Simulation summary

Compound	Symmetry	Case	Theory	Result
tetragonal Zr2InAl	No. 123	under biaxial strain of -0.5% in the (100) plane	DFT (r2SCAN)	density of states within about 0.2 eV of the Fermi level 0.629 states/eV per atom; mean Fermi velocity 4.254 10⁵ m/s; energy relative to the unstrained cell 0.707 meV/atom; mean in-plane stress, positive in tension -1.059 GPa
triclinic MgCu4Te2Se3	No. 1	-	hybrid DFT (HSE06)	density of states within about 0.2 eV of the Fermi level 0.511 states/eV per atom
cubic Si4C3Ge	No. 215	pressurized to 8 GPa	WC	density of states within about 0.2 eV of the Fermi level 0.156 states/eV per atom
NiAs-type PdTe	-	under biaxial strain of -1.2% in the (10-10) plane	DFT-PBEsol	density of states within about 0.2 eV of the Fermi level 0.505 states/eV per atom; mean Fermi velocity 5.880 10⁵ m/s; Drude plasma energy (mean over directions) 5.949 eV; resistivity times mean free path, ρλ (mean over directions) 9.989 10⁻¹⁶ Ω m²; energy relative to the unstrained cell 2.319 meV/atom; mean in-plane stress, positive in tension -1.520 GPa
Y2Ir2In	Immm	-1.5% biaxial strain in the (100) plane	SCAN	density of states within about 0.2 eV of the Fermi level 0.660 states/eV per atom
A15 Nb3Ge	No. 223	-	hybrid DFT (HSE06)	density of states within about 0.2 eV of the Fermi level 1.154 states/eV per atom
tetragonal Ta2Si	No. 140	-	hybrid DFT (HSE06)	density of states within about 0.2 eV of the Fermi level 0.380 states/eV per atom
cubic RhSi2	No. 225	-	DFT-PBEsol	density of states within about 0.2 eV of the Fermi level 0.317 states/eV per atom; mean Fermi velocity 8.684 10⁵ m/s; shear modulus (Hill average) 20.16 GPa; Young's modulus (Hill average) 58.23 GPa; elastic constant C11 186.8 GPa; elastic constant C12 166.1 GPa
tetragonal Ta3CuZn2	No. 123	-	hybrid DFT (HSE06)	density of states within about 0.2 eV of the Fermi level 0.431 states/eV per atom
rhombohedral GaAl4N2As3	No. 160	-	rev-vdW-DF2	density of states within about 0.2 eV of the Fermi level 0.055 states/eV per atom
Sc4PSe3	Pm-3m	+2% biaxial strain in the (111) plane, other dimensions held	DFT-PBEsol	density of states within about 0.2 eV of the Fermi level 0.495 states/eV per atom; energy relative to the unstrained cell 9.921 meV/atom; mean in-plane stress, positive in tension 3.954 GPa
hexagonal WC	P-6m2	-	HSE12+SOC	density of states within about 0.2 eV of the Fermi level 0.071 states/eV per atom
tetragonal LaZn3Si	No. 107	-	hybrid DFT (HSE06)	density of states within about 0.2 eV of the Fermi level 0.184 states/eV per atom
YAg2Al	P63/mmc	on the lattice of YPd2Al	DFT-PBEsol	density of states within about 0.2 eV of the Fermi level 0.568 states/eV per atom
gamma-TiCu	P4/nmm	+3% biaxial strain in the (110) plane	r²SCAN+D3(BJ)	density of states within about 0.2 eV of the Fermi level 0.574 states/eV per atom; mean Fermi velocity 4.021 10⁵ m/s; energy relative to the unstrained cell 20.39 meV/atom; mean in-plane stress, positive in tension 7.541 GPa
YNi3Cu2	P6/mmm	-	vdW-DF3-opt2	density of states within about 0.2 eV of the Fermi level 0.677 states/eV per atom